{"formula": "monoclinic LaScNiS3", "sg": "P21/m, no. 11", "xc": "PET-OMat-S (machine-learned potential)", "volume per atom [Å3/atom]": 19.8}
{"formula": "hexagonal Hf6ZrTi2", "sg": "P6/mmm, no. 191", "xc": "GGA-PBEsol", "formation energy [eV atom⁻¹]": 0.05}
{"formula": "SnGe5Se3Te3", "sg": "Cm", "xc": "GGA-PBEsol", "bulk modulus B [GPa]": 44}
{"formula": "orthorhombic VCr3", "sg": "Cmcm, no. 63", "case": "(0 0 1) surface plane, 6.0 Å thick film", "xc": "DFT-LDA", "remark": "doubtful: it includes the strain energy of another functional's geometry", "γ_surf [J m-2]": 3.67}